* B6Co20Ti3 (Fm-3m), B_Co^{0} (14-fold site), relative to the pure elements, supercell of 29 atoms: DFT-PBE formation energy E_f 1.0 eV
* ordered Cd0.25Zn0.75O (P3m1), Zn_Cd^{0}, relative to the pure elements, supercell of 32 atoms: PBE+D3(BJ) (remark: doubtful: it includes the strain energy of another functional's geometry) formation energy E_f -1.0 eV
* monoclinic GaAlO3 (C2/m), (001) surface, 5.6 Å film: DFT-PBEsol ionisation energy 6.7 eV
* HfNb2Mo3N6 (P-6m2), C substituting for N (site 1 of 3), 16.7% C: DFT-PBE mean density of states in a window of roughly ±0.4 eV centred on E_F 0.426 states/eV per atom
* PtS2Se2Sn (Pm): DFT (LDA) calculated minimum direct band gap 0.460 eV
* ZrTaSnSe2S4, sheet: MACE-MPA-0 (machine-learned potential) mixing enthalpy ΔH_mix with respect to ZrTaSnS6 and ZrTaSnSe6 in the same 2D structure -7.156 meV atom⁻¹
* O8ScTa2Y (P2), Sc_i^{0}, relative to the pure elements, supercell of 24 atoms: DFT (LDA) (remark: doubtful: it includes the strain energy of another functional's geometry) formation energy E_f 1.7 eV
* CdMg2S4Zn (R3m), Cl_S (next to 3 Mg and 1 Zn), substituted fraction x = 1/16: DFT-PBEsol (remark: doubtful) substitution energy 1.1 eV
* zinc-blende AlAs (F-43m), (110) surface, 8.0 Å film: DFT-PBEsol ionisation energy 5.4 eV; vs measured: AlAs (F-43m): ionisation energy = 6 eV
* CoCu2(001) slab (I4/mmm), 5.6 Å thick: RPBE total magnetic moment per atom 0.6 μB/atom
* GeSi11 (P3m1), Co_Si (site 3 of 11), substituted fraction x = 1/33: DFT (LDA) (remark: doubtful: the moment doesn't fit the electron count, so bands are partly filled on this k-mesh) net spin magnetization integrated over the cell 0.812 Bohr magnetons, max. atomic spin moment m_s 0.303 Bohr magnetons
* ordered InSe0.5S0.5 (Pmn21): DFT-PBEsol (remark: without LO-TO splitting) highest Γ-point phonon frequency 291 1/cm
* GeSiW(110) slab (I4mm), 7.0 Å thick: RPBE mean density of states in a window of roughly ±0.2 eV centred on E_F 0.636 states/eV per atom
* ordered Si2.5Ge0.5C2 (Cm): GFN1-xTB (tight binding) (remark: doubtful: it relaxed to a cell whose proportions differ from the given one's by over 8%) mean density of states in a window of roughly ±0.4 eV centred on E_F 0.151 states/eV per atom, maximum zone-centre vibrational frequency of the computational cell 933.2 1/cm, ΔH_mix relative to Si3C2 (Cm) and Ge3C2 (Cm) 34.98 meV atom⁻¹
* Br4CaCd (P2/m), nanosheet, 3-layer: PBE+D3(BJ) ionisation energy 7.3 eV
* HgNa2Sn(110) slab (F-43m), 5.1 Å thick: DFT-PBEsol average nearest-neighbor distance 2.968 angstrom, slab thickness d between the centres of the outermost atoms 3.455 angstrom, min. internuclear distance 2.848 angstrom
* AlAs2Ga3P2(010) slab (Cm), 5.9 Å thick: DFT-r2SCAN calculated minimum direct band gap 0.759 eV
* BaO9Sn3Sr2 (P-3m1): MACE-MPA-0 (machine-learned potential) K_0 137 GPa
* Br3Ti (R-3), nanosheet, 2-layer: r2SCAN+rVV10 mean density of states in a window of roughly ±0.2 eV centred on E_F 0.732 states/eV per atom, spin polarization P close to the Fermi level 100 %, max. atomic spin moment m_s 0.892 Bohr magnetons
* SbSe4V (P2/m), nanosheet, 1-layer: PBE+D3(BJ) total magnetic moment per atom 0.1 μB/atom
* GeSb2Te4 (R3m), nanosheet, 1-layer: r2SCAN+rVV10 (remark: doubtful) electron affinity (EA) 4.2 eV
* Mo6S8Sn (R-3), Se_S (3-fold site), Se doping level: 12.5%: GFN1-xTB (tight binding) mean density of states in a window of roughly ±0.4 eV centred on E_F 0.602 states/eV per atom
* Ti2Ga (P63/mmc): rVV10 mean density of states in a window of roughly ±0.2 eV centred on E_F 1.185 states/eV per atom
* Ge2Mn3Pd3Si (P-62m): DFT (LDA) mean density of states in a window of roughly ±0.4 eV centred on E_F 0.514 states/eV per atom, spin polarization P close to the Fermi level -51.96 %, max. atomic spin moment m_s 3.038 Bohr magnetons
* AlAsIn2Sb2(010) slab (Imm2), 19.9 Å thick: DFT-r2SCAN electron affinity (EA) 4.0 eV
* AgCu2Pt (Pmm2): DFT-r2SCAN mean density of states in a window of roughly ±0.2 eV centred on E_F 0.328 states/eV per atom, avg. Fermi velocity v_F 7.353 10⁵ m/s
* GeSc2SeTe3(100) slab (Imm2), 14.5 Å thick: DFT-r2SCAN ionisation energy 4.9 eV
* Na3PaF8 (I4/mmm), Ba substituting for Na (site 1 of 2), 1 in 6: PET-OMat-S (machine-learned potential) substitution energy -1.5 eV
* B32 NaTl(001) slab, 7.5 Å thick: PET-OMat-S (machine-learned potential) surface formation energy 0.3 J m-2
* ScAl5N6 (C2/m), (010) surface, 8.8 Å film: DFT-r2SCAN average nearest-neighbor distance 1.946 angstrom, slab thickness d between the centres of the outermost atoms 7.354 angstrom, min. internuclear distance 1.929 angstrom
* rock-salt NaF (Fm-3m): GW (G₀W₀@PBE) calculated electronic band gap 10.7 eV; vs measured: band gap = 11.5 eV (approximate)
* H4MgO4Zn, V_H^{0} (site 1 of 2) in a sheet, 20-atom simulation cell: DFT-PBE (remark: doubtful) electron work function 4.6 eV